Within PBE+D3(BJ), WMo₂ReS₈ [Pmm2, orthorhombic] (under uniaxial strain of -1.5% in the [001] direction) is found to have a longest distance from W to its first shell of neighbours of 2.403 Å and a mean transverse strain of 0.269 %.